DFT results

Task: estimate the DFT-PBEsol result for MgCd4Se3Te2 in R3m (remark: without LO-TO splitting).
Answer: top optical phonon 260 cm⁻¹